Computed values

AsTeCl (P3c1, no. 158) was studied in hybrid DFT (HSE06), where its calculated VBM–CBM gap equals 1.88 eV.
LaGdO2 (R-3m) was studied in DFT (r2SCAN), where its largest local moment equals 6.86 Bohr magnetons, its magnetisation μ_0M equals 0.00 T, its abs((N_↑ − N_↓)/(N_↑ + N_↓)) at E_F equals 0.00 % and its energetic preference for ferromagnetism over the lowest-lying alternative ordering equals -9 meV per magnetic atom.
HgBeTe2 (I-42d, no. 122) was studied in r²SCAN+rVV10, where its modulus of rigidity equals 25 GPa and its E equals 64 GPa.
Zr3Ta2Ga2Si (Cmcm, no. 63) was studied in DFT (r2SCAN), where its modulus of rigidity equals 96 GPa and its E equals 239 GPa.
Within r²SCAN+rVV10, ZnGaSe2 (Cmc21, no. 36) (spin-restricted) is found to have a calculated VBM–CBM gap of 1.29 eV.
AlB2-type YB2 (P6/mmm, no. 191) was studied in DFT (r2SCAN), where its theoretical density equals 5.04 g/cm^3, its crystal binding energy relative to isolated atoms equals 6.13 eV atom⁻¹ and its DOS at the Fermi level equals 0.285 per eV per atom. In experiments on it, the density is 5.05 g/cm³ (AlB2 type, calculated from lattice parameters).
Ba3Sb2P4 (P21, no. 4) was studied in DFT (r2SCAN), where its theoretical density equals 4.61 g/cm^3, its formation energy with respect to competing phases equals 68 meV atom⁻¹ and its crystal binding energy relative to isolated atoms equals 3.65 eV atom⁻¹.
Within r²SCAN+rVV10, LiSbBr4 (P2/m, no. 10) is found to have a calculated VBM–CBM gap of 1.98 eV.